With PET-MAD-S 1.6 (machine-learned potential), we obtain for AgCu2VSe4 [P-42m] an elastic constant C44 of 5.94 GPa, a Poisson's ratio (Hill average) of 0.314, a longitudinal speed of sound in a polycrystal of 3.013 km/s, a transverse speed of sound in a polycrystal of 1.569 km/s and an elastic Debye temperature of 180.5 K. With MACE-MPA-0 (machine-learned potential), we obtain for Nb₄TiMo [P3̄m1] an elastic constant C44 of 41.05 GPa, a Poisson's ratio (Hill average) of 0.434, a longitudinal speed of sound in a polycrystal of 4.968 km/s, a transverse speed of sound in a polycrystal of 1.694 km/s and an elastic Debye temperature of 220.8 K. Calculations on Cs₄TlF₅ [I4] with PET-MAD-S 1.6 (machine-learned potential) yield an elastic constant C44 of 6.52 GPa, a Poisson's ratio (Hill average) of 0.313, a longitudinal speed of sound in a polycrystal of 2.619 km/s, a transverse speed of sound in a polycrystal of 1.367 km/s and an elastic Debye temperature of 153.7 K. Calculations on La₂SbTe [R3̄m] with SevenNet-l3i5 (machine-learned potential) yield an elastic constant C44 of 38.85 GPa, a Poisson's ratio (Hill average) of 0.318, a longitudinal speed of sound in a polycrystal of 3.525 km/s, a transverse speed of sound in a polycrystal of 1.820 km/s and an elastic Debye temperature of 185.4 K. With MACE-MPA-0 (machine-learned potential), we obtain for BaSrCa₂P₂O [I4mm] an elastic constant C44 of 25.73 GPa, a Poisson's ratio (Hill average) of 0.248, a longitudinal speed of sound in a polycrystal of 5.195 km/s, a transverse speed of sound in a polycrystal of 3.009 km/s and an elastic Debye temperature of 340.4 K. Calculations on ScZn₃GaS₆ [R3m] with MACE-MPA-0 (machine-learned potential) yield an elastic constant C44 of 22.09 GPa, a Poisson's ratio (Hill average) of 0.314, a longitudinal speed of sound in a polycrystal of 5.152 km/s, a transverse speed of sound in a polycrystal of 2.683 km/s and an elastic Debye temperature of 324.6 K. With PET-MAD-S 1.6 (machine-learned potential), we obtain for Nb₄TiMo₃ [P4/mmm] an elastic constant C44 of 41.03 GPa, a Poisson's ratio (Hill average) of 0.335, a longitudinal speed of sound in a polycrystal of 4.872 km/s, a transverse speed of sound in a polycrystal of 2.428 km/s and an elastic Debye temperature of 314.7 K. Calculations on WPt5 [R32] with SevenNet-0 (machine-learned potential) yield an elastic constant C44 of 49.44 GPa, a Poisson's ratio (Hill average) of 0.402, a longitudinal speed of sound in a polycrystal of 4.091 km/s, a transverse speed of sound in a polycrystal of 1.658 km/s and an elastic Debye temperature of 223.2 K. With PET-OMat-S (machine-learned potential), we obtain for MgHf₂Pd₃ [P4/mmm] an elastic constant C44 of 42.14 GPa and a Poisson's ratio (Hill average) of 0.371. Calculations on InAl4P4N [R3m] with PBEsol yield an elastic constant C44 of 35.15 GPa, a Poisson's ratio (Hill average) of 0.347, a Vickers hardness (empirical estimate) of 4.600 GPa, a longitudinal speed of sound in a polycrystal of 6.456 km/s, a transverse speed of sound in a polycrystal of 3.128 km/s and an elastic Debye temperature of 390.6 K. Calculations on ScAg2Sb [P4/mmm] with PET-OMAD-S (machine-learned potential) yield an elastic constant C44 of 33.82 GPa, a Poisson's ratio (Hill average) of 0.306, a longitudinal speed of sound in a polycrystal of 4.040 km/s, a transverse speed of sound in a polycrystal of 2.135 km/s and an elastic Debye temperature of 264.3 K. Calculations on Hg8S5Te3 [P3m1] with Stillinger-Weber (force field) yield an elastic constant C44 of 16.97 GPa, a Poisson's ratio (Hill average) of 0.359, a longitudinal speed of sound in a polycrystal of 3.094 km/s, a transverse speed of sound in a polycrystal of 1.450 km/s and an elastic Debye temperature of 160.2 K. Calculations on ordered CdS₀.₆Te₀.₄ [I4̄m2] with PET-OMAD-S+D3(BJ) (machine-learned potential) yield an elastic constant C44 of 20.27 GPa, a Poisson's ratio (Hill average) of 0.382, a longitudinal speed of sound in a polycrystal of 3.668 km/s, a transverse speed of sound in a polycrystal of 1.604 km/s and an elastic Debye temperature of 179.0 K. Calculations on Y₃AlSb₄ [R3m] with SevenNet-0 (machine-learned potential) yield an elastic constant C44 of 3.79 GPa, a Poisson's ratio (Hill average) of 0.423, a longitudinal speed of sound in a polycrystal of 3.295 km/s, a transverse speed of sound in a polycrystal of 1.200 km/s and an elastic Debye temperature of 120.5 K. With PET-OMat-S (machine-learned potential), we obtain for RbCdP [P6₃/mmc] an elastic constant C44 of 11.59 GPa, a Poisson's ratio (Hill average) of 0.224, a longitudinal speed of sound in a polycrystal of 3.563 km/s, a transverse speed of sound in a polycrystal of 2.125 km/s and an elastic Debye temperature of 222.5 K. Calculations on Y2CuO2 [I4/mmm] with MACE-MPA-0 (machine-learned potential) yield an elastic constant C44 of 11.16 GPa and a Poisson's ratio (Hill average) of 0.271. Calculations on MgCd₄ZnS₆ [P3m1] with PET-MAD-S 1.6 (machine-learned potential) yield an elastic constant C44 of 15.40 GPa, a Poisson's ratio (Hill average) of 0.368, a longitudinal speed of sound in a polycrystal of 4.485 km/s, a transverse speed of sound in a polycrystal of 2.049 km/s and an elastic Debye temperature of 238.6 K. Calculations on hcp Mg [P63/mmc] with PET-OMAD-S (machine-learned potential) yield an elastic constant C44 of 18.27 GPa, a Poisson's ratio (Hill average) of 0.266, a longitudinal speed of sound in a polycrystal of 5.853 km/s, a transverse speed of sound in a polycrystal of 3.303 km/s and an elastic Debye temperature of 388.0 K. In experiments on it, the C44 is 16.39 GPa (single crystal, 298 K, adiabatic, ultrasonic pulse), the Poisson's ratio is 0.291 (293 K, isotropic aggregate), the longitudinal speed of sound is 5.7 km/s (298 K), the transverse speed of sound is 3081 m/s (polycrystal, 298 K, as-extruded, textured, shear polarised along transverse direction, ultrasonic pulse) and the Debye temperature is 396 K (hcp, 0 K, calorimetric). With PET-OMAD-S (machine-learned potential), we obtain for Ba₂AuP [R3m] an elastic constant C44 of 16.55 GPa, a Poisson's ratio (Hill average) of 0.311, a longitudinal speed of sound in a polycrystal of 2.719 km/s, a transverse speed of sound in a polycrystal of 1.423 km/s and an elastic Debye temperature of 144.8 K. Calculations on Ga₂SbSe [R3̄m] with PET-OMat-S (machine-learned potential) yield an elastic constant C44 of 20.07 GPa, a Poisson's ratio (Hill average) of 0.364, a longitudinal speed of sound in a polycrystal of 3.470 km/s, a transverse speed of sound in a polycrystal of 1.603 km/s and an elastic Debye temperature of 189.3 K. Calculations on Ba₃Mg₃Sb₂AsH₃ [R3] with MACE-MPA-0 (machine-learned potential) yield an elastic constant C44 of 31.45 GPa, a Poisson's ratio (Hill average) of 0.203, a longitudinal speed of sound in a polycrystal of 3.848 km/s, a transverse speed of sound in a polycrystal of 2.349 km/s and an elastic Debye temperature of 265.3 K. Calculations on PdNiCuIn [I4̄m2] with MACE-MPA-0 (machine-learned potential) yield an elastic constant C44 of 72.35 GPa, a Poisson's ratio (Hill average) of 0.358, a longitudinal speed of sound in a polycrystal of 4.407 km/s, a transverse speed of sound in a polycrystal of 2.071 km/s and an elastic Debye temperature of 283.6 K. With PET-OMAD-S (machine-learned potential), we obtain for VRh2Ir [P4/mmm] an elastic constant C44 of 221.9 GPa, a Poisson's ratio (Hill average) of 0.238, a longitudinal speed of sound in a polycrystal of 6.138 km/s, a transverse speed of sound in a polycrystal of 3.601 km/s and an elastic Debye temperature of 500.9 K. With rev-vdW-DF2, we obtain for GaBNAs [P6̄m2] an elastic constant C44 of 6.40 GPa and a Poisson's ratio (Hill average) of 0.251. Calculations on Ca₂LaTaO₆ [R3̄] with MACE-MPA-0 (machine-learned potential) yield an elastic constant C44 of 55.54 GPa, a Poisson's ratio (Hill average) of 0.290, a longitudinal speed of sound in a polycrystal of 6.058 km/s, a transverse speed of sound in a polycrystal of 3.295 km/s and an elastic Debye temperature of 445.6 K. Calculations on GaAlSe₃ [R32] with PET-OMAD-S (machine-learned potential) yield an elastic constant C44 of 21.95 GPa, a Poisson's ratio (Hill average) of 0.329, a longitudinal speed of sound in a polycrystal of 4.635 km/s, a transverse speed of sound in a polycrystal of 2.342 km/s and an elastic Debye temperature of 284.1 K. With PET-OMAD-S (machine-learned potential), we obtain for fluorite-type SrCl2 [Fm-3m] an elastic constant C44 of 9.75 GPa, a Poisson's ratio (Hill average) of 0.325, a longitudinal speed of sound in a polycrystal of 4.185 km/s, a transverse speed of sound in a polycrystal of 2.133 km/s and an elastic Debye temperature of 235.8 K. When it is measured, the C44 is 9.72 GPa, the Poisson's ratio is 0.313 (fluorite, single crystal, 300 K, isotropic Hill average from single-crystal elastic constants, ultrasonic pulse), the longitudinal speed of sound is 4.307 km/s (fluorite, 300 K, Hill average from single-crystal constants, resonance), the transverse speed of sound is 2.116 km/s (fluorite) and the Debye temperature is 235.7 K (fluorite, single crystal, 300 K, from elastic constants, isotropic Hill average from single-crystal elastic constants, ultrasonic pulse). With MACE-MPA-0 (machine-learned potential), we obtain for LiFeZr₂O₆ [R3] an elastic constant C44 of 47.42 GPa, a Poisson's ratio (Hill average) of 0.313, a longitudinal speed of sound in a polycrystal of 6.521 km/s, a transverse speed of sound in a polycrystal of 3.403 km/s and an elastic Debye temperature of 495.7 K. With MACE-MPA-0 (machine-learned potential), we obtain for Ta₃ZrVN₅ [P3m1] an elastic constant C44 of 25.53 GPa, a Poisson's ratio (Hill average) of 0.368, a longitudinal speed of sound in a polycrystal of 6.086 km/s, a transverse speed of sound in a polycrystal of 2.780 km/s and an elastic Debye temperature of 421.8 K. With PET-OMat-S (machine-learned potential), we obtain for YAg4Zn2 [I4/mmm] an elastic constant C44 of 10.67 GPa, a highest zone-centre vibration of the computed cell of 193.2 cm⁻¹, a Poisson's ratio (Hill average) of 0.405, a longitudinal speed of sound in a polycrystal of 3.598 km/s, a transverse speed of sound in a polycrystal of 1.440 km/s and an elastic Debye temperature of 183.1 K. With HSE06, we obtain for Nb₃MoRu₂ [P4/mmm] an elastic constant C44 of 92.67 GPa, a Poisson's ratio (Hill average) of 0.307, a longitudinal speed of sound in a polycrystal of 6.307 km/s, a transverse speed of sound in a polycrystal of 3.330 km/s and an elastic Debye temperature of 440.8 K. Calculations on černýite (copper cadmium tin sulfide) with PET-OMAD-S (machine-learned potential) yield an elastic constant C44 of 31.06 GPa, a Poisson's ratio (Hill average) of 0.355, a longitudinal speed of sound in a polycrystal of 4.577 km/s, a transverse speed of sound in a polycrystal of 2.171 km/s and an elastic Debye temperature of 264.9 K.